First-principles data

Task: estimate the HSEsol result for the (112̄0) face of ZnSe in R3m (8.0 Å slab).
Answer: computed bandgap 3.08 eV
Experimentally, bulk ZnSe (cubic, F-43m) has a band gap of 2.8 eV.